Calculated properties

Calculations on amorphous Si51Al49 oxide with r2SCAN with HSE06's shift (remark: a learned potential made the glass) yield a computed Tauc gap of 6.22 eV and a refractive index at 633 nm of 1.551. With DFT (r2SCAN), we obtain for amorphous Zr0.68Hf0.17Si0.15O2 (remark: a learned potential made the glass) a static dielectric constant of 18.9. Calculations on amorphous Ge79Zr12Ti9 oxide with r2SCAN with HSE06's shift (remark: a learned potential made the glass) yield a computed Tauc gap of 4.94 eV and a refractive index at 633 nm of 1.738. With DFT (r2SCAN), we obtain for amorphous Si0.76Sr0.14Al0.05B0.05O1.81 (remark: a learned potential made the glass) a static dielectric constant of 5.30. With r2SCAN with HSE06's shift, we obtain for amorphous Y0.41Zr0.38Hf0.21O1.795 (remark: a learned potential made the glass) a computed Tauc gap of 5.28 eV and a refractive index at 633 nm of 2.070. With r2SCAN+rVV10, we obtain for amorphous Si0.7Al0.23Ba0.07OxNy (N/(N+O) = 0.65) (remark: a learned potential made the glass) a density of 3.193 g/cm³, a Young's modulus of 162 GPa, a mean coordination of the cations of 4.32, a mean bond length of 1.910 Å and a formation energy of -1.77 eV/atom. With DFT (r2SCAN), we obtain for amorphous Co71Hf20Zr9 (remark: a learned potential made the glass) a density of 10.32 g/cm³, a mean coordination of 12.3, a mean bond length of 2.695 Å and a formation energy of -0.0911 eV/atom. Calculations on amorphous La0.5Hf0.45Y0.05O1.725 with r2SCAN with HSE06's shift (remark: a learned potential made the glass) yield a computed Tauc gap of 5.34 eV and a refractive index at 633 nm of 2.056. With r2SCAN with HSE06's shift, we obtain for amorphous Ge36Te42Se22 (remark: a learned potential made the glass; this method failed a lab check: Tauc gap, between like materials) a computed Tauc gap of 0.770 eV. With r2SCAN with HSE06's shift, we obtain for amorphous Ti78Ga22 oxide (remark: a learned potential made the glass) a computed Tauc gap of 4.11 eV and a refractive index at 633 nm of 2.286. With r2SCAN with HSE06's shift, we obtain for amorphous Al59Hf33Ta8 oxide (remark: a learned potential made the glass) a computed Tauc gap of 5.37 eV and a refractive index at 633 nm of 1.874. Calculations on amorphous Ge27S33Te40 with r2SCAN+rVV10 (remark: a learned potential made the glass) yield a density of 4.311 g/cm³, a Young's modulus of 18.6 GPa, a mean coordination of 2.57, a mean bond length of 2.457 Å and a formation energy of -0.105 eV/atom. Calculations on amorphous Ge31S50Se19 with r2SCAN+rVV10 (remark: a learned potential made the glass) yield a density of 3.031 g/cm³, a Young's modulus of 14.6 GPa, a mean coordination of 2.62, a mean bond length of 2.269 Å and a formation energy of -0.248 eV/atom. With r2SCAN+rVV10, we obtain for amorphous Si37Sr37Al26 oxide (remark: a learned potential made the glass) a density of 3.407 g/cm³, a Young's modulus of 71.7 GPa, a mean coordination of the cations of 5.14, a mean bond length of 2.146 Å and a formation energy of -3.21 eV/atom. With r2SCAN+rVV10, we obtain for amorphous Sn0.51Al0.38In0.11O1.755 (remark: a learned potential made the glass) a density of 5.636 g/cm³, a Young's modulus of 139 GPa, a mean coordination of the cations of 5.41, a mean bond length of 1.995 Å and a formation energy of -2.25 eV/atom. With DFT (r2SCAN), we obtain for amorphous Fe57P24Si19 (remark: a learned potential made the glass) a density of 6.251 g/cm³, a mean coordination of 10.6, a mean bond length of 2.499 Å and a formation energy of -0.116 eV/atom. With r2SCAN+rVV10, we obtain for amorphous Hf0.71Si0.29O2 (remark: a learned potential made the glass) a density of 7.130 g/cm³, a Young's modulus of 114 GPa, a mean coordination of the cations of 5.57, a mean bond length of 2.000 Å and a formation energy of -3.48 eV/atom. Calculations on amorphous La0.54Al0.26Si0.11Ti0.09O1.6 with a learned potential yield a density of 4.952 g/cm³, a number density of 67.41 atoms/nm³ and a mean coordination of the cations of 5.833. With r2SCAN with HSE06's shift, we obtain for amorphous La0.52Y0.33Sc0.15O1.5 (remark: a learned potential made the glass) a computed Tauc gap of 5.13 eV and a refractive index at 633 nm of 2.059. With r2SCAN+rVV10, we obtain for amorphous As14Te86 (remark: a learned potential made the glass) a mean coordination of 2.35 and a formation energy of 0.123 eV/atom. Calculations on amorphous Si39C33H28 at 1.916 g/cm³ with r2SCAN with HSE06's shift (remark: a learned potential made the glass; this method failed a lab check: refractive index) yield a refractive index at 633 nm of 2.153. With r2SCAN with HSE06's shift, we obtain for amorphous Si0.72B0.28O1.86 (remark: a learned potential made the glass) a computed Tauc gap of 8.07 eV and a refractive index at 633 nm of 1.469. Calculations on amorphous Si40Al31Hf29 oxynitride with 26% N with DFT (r2SCAN) (remark: a learned potential made the glass) yield a static dielectric constant of 9.54. Calculations on amorphous Zr0.66La0.23Ti0.11O1.885 with r2SCAN with HSE06's shift (remark: a learned potential made the glass) yield a computed Tauc gap of 4.62 eV and a refractive index at 633 nm of 2.142.